DFT results

methylated amorphous SiO2 (a model of SiOCH), with 2.8 Si-CH3 and 1.4 OH per nm², carrying the product of O-H* + Mo(NMe2)4 → O-Mo(NMe2)3* + HNMe2, H2 adsorbed, 1.45 nm² cell, gas at 10 Pa by transition-state theory on HSE06-D3(BJ)//r2SCAN+rVV10 (remark: not checked against measurements; a bond of the adsorbed molecule is much longer than in the gas; one patch of a glass that a learned potential made; the slab may have a lower form) -> log10 θ_mol,eq (fractional, non-reactive) at 250 °C -11.4